First-principles data

Calculations on ordered Li2Mg0.5Cd0.5CoN2 (space group Pm) with r2SCAN+rVV10 (remark: not the ground state) yield a net spin moment of 0.5 μ_B/atom. Calculations on CaS3Sn2 (space group I4/mmm) with rev-vdW-DF2 (remark: doubtful: the gap is so narrow that the bands may be inverted) yield a me* of 0.11 m₀. With r²SCAN, we obtain for BaNb4O15Pb2Sr2 (space group P3m1) a calculated E_gap of 3.1 eV. Calculations on Bi substituting for Te (next to 3 Ti) in TiPtTe4 (space group P-3m1) (1 in 16) with BEEF-vdW yield a substitution energy of 1.1 eV. Calculations on Cd3Zn2S4Te (space group C2) with DSH yield a calculated widest gap in the density of states around EF of 1.496 eV and a calculated energy gap between occupied and unoccupied states of 1.496 eV. With GGA-PBEsol, we obtain for the (001) facet of Ag4Au3In2 (space group C2/m) (8.2 Å slab) a surface energy σ of 1.2 J/m². Calculations on AlClSe (space group P3m1) with r2SCAN+D3(BJ) yield a volume of 26 A^3/atom. With PET-OMAD-S (machine-learned potential), we obtain for the (0001) facet of Ba4InZn2 (space group R-3m) (9.3 Å slab) a surface energy σ of 0.2 J/m². Calculations on a neutral Au vacancy in Au2Cr (space group I4/mmm) (24-atom simulation cell, Au-rich chemical potentials) with PET-OMat-S (machine-learned potential) yield a ΔEf of 1.1 eV. With r²SCAN, we obtain for a Ge-for-In substitution in InRh3 (space group I4/mmm) (1/8 substitution) a density of states within about 0.4 eV of the Fermi energy of 0.964 states/eV per atom. Calculations on the (001) facet of GeNiZr (space group Pnma) (14.6 Å slab) with GGA-PBEsol yield a work function Φ of 3.6 eV. Calculations on Cu substituting for Hg in HgSe (space group P42/mnm) (1 in 16) with GGA-PBEsol (remark: doubtful) yield a net spin magnetisation per cell of 0.354 μB and a largest local spin magnetic moment μ_spin of 0.074 μB. Calculations on the (10-10) facet of GeInO3 (space group P-31m) (9.2 Å slab) with LDA (remark: doubtful: it includes the strain energy of another functional's geometry) yield a surface energy σ of 1.3 J/m². With r2SCAN+D3(BJ), we obtain for a P-for-S substitution in HfSSe (space group P-1) (1/12 substitution) an a-axis length of 6.375 Å, a unit cell dimension b of 7.022 Å, a unit-cell parameter c of 7.050 Å, a mean distance between the dopant and its 3 nearest neighbours of 2.523 Å and a relative change in volume per atom of -1.162 %. Calculations on a Nb-for-Cr substitution in Cr3Si (space group Pm-3n) (1/24 substitution) with GGA-PBEsol yield a substitution energy of 0.6 eV. Calculations on the (100) surface of BaCuSeF (space group P4/nmm) (6.2 Å film) with r²SCAN yield an electron affinity of 2.1 eV. With HISS, we obtain for Au2Cu2SbSn (space group I4mm) a calculated E_gap of 0.0 eV. With HSE06, we obtain for AlBiF6 (space group R-3) a calculated widest gap in the density of states around EF of 7.171 eV and a calculated energy gap between occupied and unoccupied states of 7.171 eV. With r2SCAN+D3(BJ), we obtain for a two-dimensional (2D) nanosheet of ISi2Te2 (space group P-1) (1 layer thick) a cleavage energy Ecl of 0.2 J/m². With r²SCAN, we obtain for Co2Cu2Pt (space group Immm) a volume of 12 A^3/atom. With r2SCAN+D4, we obtain for a neutral Al-on-P antisite (next to 4 Ga) in ordered Ga0.75Al0.25P0.75Sb0.25 (space group Amm2) (32-atom cell, chemical potentials of the pure elements) a ΔEf of 2.5 eV. With HSE06, we obtain for CaMgO6Sn2 (space group R3) a ΔH_mix relative to CaSnO3 (R-3) and MgSnO3 (R-3) of 16.24 meV atom⁻¹. With HSE06, we obtain for a neutral In vacancy (site 4 of 4) in As6Ga3In4Sb (space group R3m) (42 atoms per supercell) a calculated energy gap between occupied and unoccupied states of 0.000 eV. With GGA-PBEsol, we obtain for Ba3Sr3La2In8 (space group I4/mmm) an E_form of -0.5 eV per atom. Calculations on CoGe2Si2W (space group P4/mmm) with r²SCAN yield an a-axis length of 3.247 Å and a unit-cell parameter c of 7.649 Å. Calculations on a neutral Sc-on-Hf antisite (site 1 of 2) in Sc3InHf2N6 (space group Pm) (24-atom cell, from the pure elements) with HSE06 (remark: doubtful: it includes the strain energy of another functional's geometry) yield a ΔEf of -0.8 eV. With PET-OMAD-S (machine-learned potential), we obtain for a Nb-for-Ta substitution (8-fold site) in MoTa (space group I4/mmm) (1/16 substitution) a substitution energy of 0.1 eV. Calculations on a neutral Sn vacancy in BiPt9Sn2 (space group P4/mmm) (24-atom cell, chemical potentials of the pure elements) with optPBE-vdW (remark: doubtful: it includes the strain energy of another functional's geometry) yield a ΔEf of 1.2 eV. With SG4, we obtain for Bi substituting for As (site 1 of 2) in Y8SiAs4S3 (space group R-3m) (1 in 8) a density of states within about 0.4 eV of the Fermi energy of 0.253 states/eV per atom. With GGA-PBEsol, we obtain for BaGaZn (space group Pnma) an E_form of -0.3 eV per atom. With HSE06, we obtain for a Ni-for-Co substitution in AgCoF4 (space group P2/m) (1/4 substitution) a calculated energy gap between occupied and unoccupied states of 0.743 eV, a net spin magnetisation per cell of 3 μB and a largest local spin magnetic moment μ_spin of 3.236 μB. With WC, we obtain for the (110) facet of NbO4Sc (space group C2/m) (11.1 Å slab) an electron affinity of 3.7 eV.